Calculations on a V_N–O pair near the Si₃N₄/Al₀.₂₅Ga₀.₇₅N heterointerface on the polar faces (d = 1.2 Å into a-Si₃N₄ from the metal-polar (0001) Al₀.₂₅Ga₀.₇₅N interface (#1)) with HISS (remark: one site in one model; not checked against measurements) yield an energy of reaction for passivation, with the atomic chemical potential fixed by O₂ molecules and EF at the centre of the Al₀.₂₅Ga₀.₇₅N band gap (negative if energy is released) of -6.53 eV and a passivation reaction energy (negative if exothermic) from H2O, releasing H2 (Fermi level at mid-gap of Al0.25Ga0.75N) of -3.77 eV.
With HSE06, we obtain for a Si dangling bond (backed by three O) with added O near the interface of nitrided SiO2 on Si(001) (in the amorphous SiO₂, 5.9 Å away from interface 1) (remark: one site in one model; the site was built around H, so may be tight; a lower structure may be missing; the passivant also bonds to other atoms; not checked against measurements) an energy of the passivation reaction with respect to free O₂ molecules, for a Fermi level at the center of the Si bandgap (negative values exothermic) of -3.59 eV and an energy of passivation by H₂O with release of H₂ (exothermic if negative), Fermi level at mid-gap of silicon of -0.98 eV.